{"formula": "Al2Cs2As2S", "sg": "#12", "xc": "DFT-LDA", "volume [Å³/atom]": 27.7}
{"formula": "Ga4IrRu3", "sg": "#229", "xc": "r2SCAN meta-GGA", "formation energy [eV/atom]": -0.39}
{"formula": "RhIrMg4Ge2", "sg": "#187", "xc": "HSE06 hybrid DFT", "density of states within about 0.2 eV of the Fermi level [states/eV per atom]": 0.239}
{"formula": "Sn2AgYS4", "sg": "#10", "case": "uniaxial strain ∥ [001]: -1%", "xc": "PET-OMat-S (machine-learned potential)", "volume [Å³/atom]": 23.3}
{"formula": "CoB", "sg": "#63", "xc": "r2SCAN meta-GGA", "transverse speed of sound in a polycrystal [km/s]": 4.675, "elastic Debye temperature [K]": 787.5, "measured": "CoB (Pnma): Debye temperature = 696 K (calorimetric, low-temperature specific heat)"}
{"formula": "W2Mo2Se7S", "sg": "#8", "case": "uniaxial strain ∥ [001]: -1.5%", "xc": "HSE06+D3(BJ)", "calculated smallest direct gap [eV]": 1.585}
{"formula": "In5P2AsSb2", "sg": "#119", "xc": "GAM", "elastic constant C44 [GPa]": 31.27, "Poisson's ratio (Hill average)": 0.245, "Vickers hardness (empirical estimate) [GPa]": 3.740, "longitudinal speed of sound in a polycrystal [km/s]": 3.834, "transverse speed of sound in a polycrystal [km/s]": 2.228, "elastic Debye temperature [K]": 232.4}
{"formula": "BaGeO3", "sg": "#148", "xc": "DFT (PBEsol)", "remark": "without LO-TO splitting", "highest zone-center phonon [cm-1]": 667}
{"formula": "Al4InN2As3", "sg": "#160", "xc": "HSE06 hybrid DFT", "density of states within about 0.2 eV of the Fermi level [states/eV per atom]": 0.038}
{"formula": "Sn2Ag2Ba", "sg": "#139", "xc": "HSE06 hybrid DFT", "density of states within about 0.2 eV of the Fermi level [states/eV per atom]": 0.339}
{"formula": "Sc2InN3", "sg": "P-3m1", "xc": "r2SCAN meta-GGA", "volume [Å³/atom]": 11.9}
{"formula": "Mn4Mg4Si3Ge", "sg": "#107", "case": "uniaxial strain ∥ [110]: +1.5%", "xc": "PET-OMat-S (machine-learned potential)", "remark": "not the ground state", "volume [Å³/atom]": 15.8}
{"formula": "PtMn3", "sg": "#194", "case": "using the Mn3Pb cell parameters", "xc": "HSE06 hybrid DFT", "remark": "without LO-TO splitting", "highest zone-center phonon [cm-1]": 183}
{"formula": "Hf8CN", "sg": "#225", "xc": "DFT-LDA", "density of states within about 0.2 eV of the Fermi level [states/eV per atom]": 1.068}
{"formula": "C3BrN", "sg": "#11", "xc": "HSE06+BSE", "binding energy of the lowest direct exciton [eV]": 2.542}
{"formula": "ordered Sr0.25Ca0.75O", "sg": "#221", "case": "+3% (001) biaxial strain", "xc": "r2SCAN+D3(BJ)-ATM", "volume [Å³/atom]": 15.2}